Computed values

compound	symmetry	theory	shear modulus (Hill average) [GPa]	Young's modulus (Hill average) [GPa]	elastic constant C11 [GPa]	elastic constant C12 [GPa]	elastic constant C13 [GPa]	elastic constant C33 [GPa]
La3BiO4Cl4	I4mm, no. 107	MACE-MPA-0 (machine-learned potential)	24.09	63.67	136.0	44.66	45.55	53.75